DFT results

According to PBEsol, a freestanding sheet of Sn3Ge3S4Se8 (remark: doubtful: the reference from which the result counts may be unsound) has an energy of mixing from Sn3S2Se4 and Ge3S2Se4 as such sheets of 20.42 meV/atom.